Task: estimate the r2SCAN+rVV10 result for the reaction Na-O + H2O → Na-OH + H-O of one molecule with one Na-O bond in Na$_2$Si$_2$O$_5$ (amorphous) (at one 2.2 Å bond picked as typical, with the attacked Na bonded to 6 O, and the leaving O to 1 Si and 3 Na at angles of 93°, 103° and 124° to the bond, in the product) (remark: a learned potential made the glass; other bonds change too; the attacked bond doesn't fully break).
Answer: Na···O separation of the attacked centre and the leaving atom 2.27 Å, distance of the molecule's oxygen atom from the attacked sodium atom 2.33 Å, separation between the incoming molecule's O and the transferred H 3.43 Å and d(O_leaving–H_transferred) 0.98 Å